Computed values

BaNi3Cu2 (P6/mmm, #191) by HSE12s → computed E_gap 0.00 eV
IrAgIn2 (Pmmm, #47), on the lattice of IrRhIn2 by DFT (PBEsol) → computed E_gap 0.00 eV
SrAl5 (F-43m, #216), on the lattice of SrMg5 by DFT (r2SCAN) → computed E_gap 0.00 eV
YBiO2I2 (P4mm, #99), +1% biaxial strain in the (001) plane by GW (G0W0 from r2SCAN) → computed E_gap 3.13 eV
Ca5B3O9F (Cm, #8) by DD-r2SCANH → computed E_gap 8.06 eV
SbP3 (R3, #146) by DFT (PBEsol) → computed E_gap 0.59 eV
Hf4GaPbAs6 (I-42m) by hybrid DFT (HSE06) → computed E_gap 0.00 eV
BaSrCrTaO6 (F-43m, #216), at 6 GPa by mBJ (remark: not the ground state) → computed E_gap 2.75 eV